Calculations on an F atom (bonded to Hf of the surface; accepting an H bond from N; one of 2 alike) of reacted ClF3 (split into ClF (with no bond to the surface) and 2 × F (on Hf)) on aminated monoclinic HfO2(001) (bridging NH2: 3.8 nm⁻², bridging OH: 3.8 nm⁻²) (adsorption density 0.95 nm⁻²) with r²SCAN ΔSCF on r²SCAN+rVV10 geometries (remark: not checked against measurements; the surface is metastable, as it has a lower form; other products may be lower) yield a F 1s core-level shift vs. the mean of the 3 F atoms bonded to Cl in gas-phase ClF3 of -5.12 eV, an initial-state effect on the fluorine 1s binding-energy shift with respect to F bound to Cl in gas-phase ClF3, an average over 3 such atoms of -3.95 eV and a final-state (screening) contribution to the F 1s binding-energy shift relative to F bonded to Cl in gaseous ClF3, averaged over 3 such atoms of -1.17 eV.